First-principles data

- MoN (No. 62), Cr in solid solution, chemical-potential range limited by precipitation of the pure elements or by vacancies forming spontaneously, without other compounds as competing phases: optB86b-vdW on r²SCAN geometries (remark: the same calculation in r2SCAN missed its lab check; the perfect host can distort, which makes this less sure; this route is in doubt) Q (V_Mo mechanism, equilibrium, Mo-rich, from the most stable site) 3.54 eV, Q (V_Mo mechanism, equilibrium, N-rich, from the most stable site) 2.46 eV
- Mo3Si (Pm-3n), dissolved W, rich limits set by the pure elements or spontaneous vacancies, ignoring other compounds: optB86b-vdW on r²SCAN geometries (remark: the same calculation in r2SCAN missed its lab check; this route is in doubt) Q (V_Mo mechanism, equilibrium, Mo-rich, from the most stable site) 5.20 eV, Q (V_Mo mechanism, equilibrium, Si-rich, from the most stable site) 4.79 eV